Simulation summary

PBEsol gives Al6P5As (P-4m2, No. 115) (uniaxially strained by -0.8% along [001]) a strain energy of 0.342 meV/atom and an axial stress under uniaxial loading (tensile positive) of -0.627 GPa. vdW-DF-cx predicts that Zr2Ti2SiGe (Imma) (remark: doubtful: it includes the strain energy of another functional's geometry) has a mixing energy relative to ZrTiSi and ZrTiGe in the P4/nmm structure of 0.367 meV/atom. TASK predicts that AuPbCl3 (Pm, No. 6) (remark: doubtful) has a hole effective mass (harmonic mean over directions) of 2.381 mₑ. HSE06 predicts that Sb2Al3N5 (I-4m2) (at 3 GPa) has a density of states N(E) averaged over approximately E_F ± 0.2 eV of 0.172 states/eV per atom. optB86b-vdW gives SrCoCu2O4 (P4/mmm) a density of states N(E) averaged over approximately E_F ± 0.2 eV of 0.705 states/eV per atom, a near-E_F spin polarization of -77.60 % and a largest atomic spin magnetic moment of 1.310 μB. MACE-MPA-0 (machine-learned potential) gives CsKPdC2 (P3m1, No. 156) a formation energy per atom of -0.02 eV atom⁻¹. HSE06 predicts that GaAl2PBi2 (P3m1, No. 156) has a density of states N(E) averaged over approximately E_F ± 0.2 eV of 0.047 states/eV per atom. vdW-DF predicts that RbSnAs (P3m1, No. 156) has a hole effective mass (harmonic mean over directions) of 0.343 mₑ. rev-vdW-DF2 predicts that MnCoNi4 (Pmm2, No. 25) has a density of states N(E) averaged over approximately E_F ± 0.4 eV of 1.411 states/eV per atom, a near-E_F spin polarization of -30.66 % and a largest atomic spin magnetic moment of 3.052 μB. HSE06+D3(BJ) gives Eu2CuZn (R3m, No. 160) a lowest zone-center optical phonon frequency (negative if imaginary) of 50.19 1/cm. PBEsol predicts that IrCuAl4 (R-3m) has a compression modulus of 118 GPa. r2SCAN gives LaLiSTe (R-3m) a volume of 27.9 Å3/atom.